Simulation summary

| Formula | Space group | Case | Method | Remark | Work function [eV] |
|---|---|---|---|---|---|
| AuCu4 | Immm, #71 | (010) face, slab thickness = 7.1 Å | LDA | - | 4.86 |
| FeCo3Ni3 | R3m, #160 | (11-20) face, slab thickness = 6.1 Å | PBEsol | - | 4.53 |
| Ni5Si | Pmmn, #59 | (010) face, slab thickness = 10.9 Å | HSE06 | doubtful: the cells may be in different spin or electronic states, so their differences needn't come from the stated change | 4.05 |
| Ta5Ru3 | P4/mmm | (110) surface, 11.2 Å film | HISS | - | 4.68 |
| VO (vanadium monoxide) | P4/nmm, #129 | (100) face, slab thickness = 4.2 Å | PBEsol | - | 3.56 |
| Ni6Zn2C | Fm-3m | (111) surface, 8.3 Å film | r2SCAN+rVV10 | - | 5.29 |
| NbRhAl2 | P4/mmm, #123 | (110) face, slab thickness = 8.3 Å | PBEsol | - | 4.42 |
| Ta3Pd | Cmmm, #65 | (100) face, slab thickness = 6.9 Å | HSE06 | - | 4.11 |
| TaVMoC2 | R3m, #160 | (11-20) face, slab thickness = 7.6 Å | r2SCAN | - | 3.88 |
| RhCu2Al3 | P4/mmm | (101) surface, 11.4 Å film | r2SCAN+SOC | - | 4.38 |
| Sc4ZrCu5 | P4/mmm, #123 | (110) face, slab thickness = 9.0 Å | HISS | - | 3.72 |
| CaPtSiGe2 | I4mm, #107 | (100) face, slab thickness = 13.1 Å | r2SCAN | - | 4.16 |
| YAuSi | P63mc, #186 | (11-20) face, slab thickness = 10.6 Å | MVS | - | 4.07 |
| Pd5Ag | - | (010) film, about 12 Å thick, with Au for the outermost Pd | HSE06 | - | 5.13 |
| Ba2ZnAl2 | Immm, #71 | (010) face, slab thickness = 13.7 Å | HSE06 | - | 3.08 |
| Y2Pt2Sn | P4/mbm, #127 | (100) face, slab thickness = 11.4 Å | r2SCAN+SOC | - | 3.13 |